Simulation summary

Formula & Space group & System & Theory & Remark & Net p spin on the atom (in its PAW sphere) [electrons] \\
\hline
baddeleyite-type HfO$_{2}$ & - & F$_\text{O}$–In$_\text{Hf}$ center, charge +1, spin 1/2, on the O site with 3 Hf at a mean 2.08 Å, about C1 symmetry, nucleus: O with 3 Hf at 2.04 to 2.16 Å, 2.69 Å from the atom with the most spin & hybrid DFT (HSE06) & - & 0.070 \\
hexagonal La2O3 & P-3m1 & Ge on La's site, charge -2, spin 1/2, about C1 symmetry, nucleus: O with 5 La at 2.39 to 2.81 Å, 3.43 Å from the atom with the most spin & hybrid DFT (HSE06) & this charge is never the stable one & 0.012 \\
cubic Y2O3 & Ia-3 & Fe on Y's site, charge -2, spin 3/2, on the Y site with 6 O at a mean 2.28 Å, about C1 symmetry, nucleus: O with 4 Y at 2.23 to 2.30 Å, 3.77 Å from the atom with the most spin & hybrid DFT (HSE06) & - & -0.006 \\
wurtzite AlN & P6$_{3}$mc & Hf$_\text{Al}$–H$_\text{i}$ center, charge +1, spin 1/2, about Cs symmetry, nucleus: N with 4 Al at 1.90 to 1.92 Å and 1 H at 2.05 Å, 2.05 Å from the atom with the most spin, mean of 2 alike & hybrid DFT (HSE06) & this charge is never the stable one & 0.058 \\
anatase TiO$_{2}$ & - & Y$_\text{Ti}$–Y$_\text{Ti}$ center, charge -1, spin 1/2, about C1 symmetry, nucleus: O with 3 Ti at 1.91 to 2.01 Å, 2.59 Å from the atom with the most spin & hybrid DFT (HSE06) & - & 0.043 \\
periclase (MgO) & - & Sc$_\text{Mg}$–V$_\text{Mg}$ center, charge 0, spin 1/2, about Cs symmetry, nucleus: O with 5 Mg at 2.00 to 2.06 Å, 3.06 Å from the atom with the most spin, mean of 2 alike & hybrid DFT (HSE06) & HSE06, which gave the structure, may spread the hole too far & 0.028 \\
hexagonal GaN & - & Au$_\text{Ga}$ defect, charge +1, spin 3/2, about C3v symmetry, nucleus: N with 4 Ga at 1.94 to 1.95 Å, 4.92 Å from the atom with the most spin, mean of 3 alike & hybrid DFT (HSE06) & - & 0.018 \\
HfZrO$_{4}$ & Pc & Al$_\text{Zr}$–Ti$_\text{Hf}$ center, polar orthorhombic phase, Hf and Zr in alternate (001) planes, charge 0, spin 1/2, about C1 symmetry, nucleus: O with 1 Al at 1.98 Å, 1 Zr at 2.03 Å and 1 Hf at 2.14 Å, 2.47 Å from the atom with the most spin & hybrid DFT (HSE06) & a lower, rearranged state exists & 0.078 \\
diamond (C) & - & Be$_\text{C}$–V$_\text{C}$ center, charge -1, spin 1/2, about Cs symmetry, nucleus: Be with 3 C at 1.74 to 1.81 Å, part of the defect, 2.31 Å from the atom with the most spin & hybrid DFT (HSE06) & - & -0.027 \\
α-quartz SiO$_{2}$ & - & Hf$_\text{Si}$–O$_\text{i}$ center, charge +2, spin 1, about C1 symmetry, nucleus: O with 2 Si at 1.57 to 1.64 Å, 3.14 Å from the atom with the most spin & hybrid DFT (HSE06) & - & 0.007 \\
monoclinic ZrO$_{2}$ & P2$_{1}$/c & Co$_\text{Zr}$ defect, charge -1, spin 2, about C1 symmetry, nucleus: O with 3 Zr at 2.12 to 2.25 Å and 1 Co at 2.30 Å, 2.3 Å from the atom with the most spin & hybrid DFT (HSE06) & - & 0.042 \\
beta-Si$_{3}$N$_{4}$ & - & Pd$_\text{Si}$ defect, charge 0, spin 1, about C1 symmetry, nucleus: N with 2 Si at 1.68 to 1.69 Å and 1 Pd at 2.05 Å, 2.05 Å from the atom with the most spin & hybrid DFT (HSE06) & the ground state is unsure & 0.206 \\
Si$_{2}$N$_{2}$O & Cmc2$_{1}$ & N$_\text{O}$–N$_\text{O}$ center, charge -1, spin 1/2, about Cs symmetry, nucleus: N with 2 Si at 1.70 Å, part of the defect and with the most spin & hybrid DFT (HSE06) & this charge is never the stable one & 0.522 \\
zircon-type HfSiO$_{4}$ & - & Al$_\text{Si}$–N$_\text{O}$ center, charge +3, spin 1/2, about C1 symmetry, nucleus: O with 1 Si at 1.63 Å and 2 Hf at 2.11 to 2.33 Å, 2.85 Å from the atom with the most spin & hybrid DFT (HSE06) & - & 0.007 \\
theta-Al$_{2}$O$_{3}$ & - & Hf$_\text{Al}$–Si$_\text{Al}$ center, charge +1, spin 1/2, on the Al site with 4 O at a mean 1.77 Å and the Al site with 6 O at a mean 1.93 Å, about Cs symmetry, nucleus: O with 2 Al at 1.76 to 1.81 Å and 1 Hf at 2.04 Å, 2.04 Å from the atom with the most spin, mean of 2 alike & hybrid DFT (HSE06) & this charge is never the stable one & 0.026 \\
beta-Ga$_{2}$O$_{3}$ & - & Fe$_\text{Ga}$–Sn$_\text{Ga}$ center, charge +1, spin 5/2, on the Ga site with 6 O at a mean 2.00 Å and the Ga site with 6 O at a mean 2.00 Å, about C1 symmetry, nucleus: O with 2 Ga at 1.89 to 2.13 Å, 1 Sn at 2.09 Å and 1 Fe at 2.10 Å, 2.1 Å from the atom with the most spin & hybrid DFT (HSE06) & - & 0.055 \\
BN & F-43m & Si on B's site next to Si on B's site, charge +1, spin 1/2, about C2v symmetry, nucleus: N with 3 B at 1.55 to 1.57 Å and 1 Si at 1.70 Å, 1.7 Å from the atom with the most spin, mean of 4 alike & hybrid DFT (HSE06) & - & 0.016 \\
ZrSiO4 & I41/amd & La on Zr's site next to a vacancy of O, charge -2, spin 1/2, about Cs symmetry, nucleus: O with 1 Si at 1.61 Å, 1 Zr at 2.08 Å and 1 La at 2.60 Å, 4.67 Å from the atom with the most spin & hybrid DFT (HSE06) & - & 0.002 \\
bixbyite In2O3 & Ia-3 & Sn on In's site next to interstitial O, charge 0, spin 1/2, on the In site with 6 O at a mean 2.19 Å, about C1 symmetry, nucleus: O with 4 In at 2.08 to 2.25 Å, 2.52 Å from the atom with the most spin & hybrid DFT (HSE06) & this charge is never the stable one & 0.023 \\
zinc-blende GaAs & - & N$_\text{As}$–O$_\text{As}$ center, charge 0, spin 1/2, about Cs symmetry, nucleus: N with 4 Ga at 2.03 to 2.07 Å, part of the defect, 2.07 Å from the atom with the most spin & hybrid DFT (HSE06) & this charge is never the stable one & 0.052 \\
tetragonal SrTiO$_{3}$ & - & Ag$_\text{Ti}$ defect, charge -2, spin 1/2, about Ci symmetry, nucleus: O with 1 Ti at 1.84 Å, 1 Ag at 2.07 Å and 4 Sr at 2.61 to 2.94 Å, 2.07 Å from the atom with the most spin, mean of 2 alike & hybrid DFT (HSE06) & some of the distortion may be the host's own & 0.099 \\
argutite (GeO$_{2}$) & - & Y$_\text{Ge}$ defect, charge +1, spin 1, about C2v symmetry, nucleus: O with 2 Ge at 1.94 to 1.98 Å and 1 Y at 2.32 Å, with the most spin, mean of 2 alike & hybrid DFT (HSE06) & - & 0.668 \\
wurtzite ZnO & P63mc & Ag on Zn's site next to a vacancy of Zn, charge 0, spin 1/2, about Cs symmetry, nucleus: O with 3 Zn at 2.01 Å, with the most spin & hybrid DFT (HSE06) & - & 0.695 \\